Computed values

With PBE+D3(BJ), we obtain for VNb3S4Se4 (P-3m1, No. 164) a lattice constant a of 3.343 Å, a lattice constant c of 23.55 Å, a density of 5.638 g/cm³, a mean distance to the nearest neighbour of 2.491 Å, a shortest distance from Se to its first shell of neighbours of 2.481 Å and a longest distance from Se to its first shell of neighbours of 2.591 Å.
With GGA-PBEsol, we obtain for TiSiC2 (P3m1) a lattice constant a of 3.241 Å, a lattice constant c of 5.057 Å, a density of 3.609 g/cm³, a mean distance to the nearest neighbour of 1.913 Å, a shortest distance from Si to its first shell of neighbours of 1.881 Å and a longest distance from Si to its first shell of neighbours of 1.933 Å.
Calculations on Ti2Si3C5 (P3m1) (+1% uniaxial strain along [0001]) with GGA-PBEsol yield a lattice constant a of 3.161 Å, a lattice constant c of 13.15 Å, a density of 3.505 g/cm³, a mean distance to the nearest neighbour of 1.925 Å, a shortest distance from Si to its first shell of neighbours of 1.873 Å and a longest distance from Si to its first shell of neighbours of 1.926 Å.
With r²SCAN, we obtain for AlBAsSb (R3m, No. 160) (+1.5% (0001) biaxial strain) a lattice constant a of 3.928 Å, a lattice constant c of 19.54 Å, a density of 4.473 g/cm³, a mean distance to the nearest neighbour of 2.339 Å, a shortest distance from B to its first shell of neighbours of 2.276 Å and a longest distance from B to its first shell of neighbours of 2.351 Å.